compound, symmetry, theory, remark, C11 [GPa], C12 [GPa], C13 [GPa], C33 [GPa], C44 [GPa]
CaGaC, P4/nmm, DFT-PBEsol, doubtful: the cell is unstable against strain in DFT, 69.44, 89.77, 34.16, 139.8, 31.69